DFT results

β-Si3N4(0001) surface with 6.0 NH2 and 6.0 NH groups per nm², intact adsorbed HfCp(NMe2)3, 0.67 nm⁻² coverage / r²SCAN on r²SCAN+rVV10 geometries / adsorbate-induced VL shift vs. the surface before adsorption: -0.01 eV
GaN(0001)–Al2O3 interface structure, N atom (bonded to 4 Ga at 1.89 to 1.96 Å; 3.4 Å from the defect's centre; 1.6 Å into the GaN from the interface at the Ga face (0001) of GaN) at an N vacancy with added F (charge 0; 0.4 Å into the GaN from the interface at the Ga face (0001) of GaN) in a stack / HSE06 ΔSCF (remark: atoms' shifts narrowly missed their lab check; one small model of the interface; the glass has partly ordered) / XPS binding-energy shift of N 1s from the same atom's defect-free value: 0.28 eV